Li on Ga's site next to interstitial H in wurtzite GaN [P63mc] (charge 0, spin 1/2, about Cs symmetry, nucleus: Ga with 4 N at 1.92 to 1.94 Å, 1.94 Å from the atom with the most spin, mean of 2 alike) was studied in HSE06 (remark: the isotropic part lacks core polarization), where its smallest-magnitude principal value of the ⁶⁹Ga hyperfine tensor equals -101 MHz, its intermediate-magnitude principal value of the ⁶⁹Ga hyperfine tensor equals -104 MHz and its principal value of A(⁶⁹Ga) with the greatest magnitude equals -105 MHz.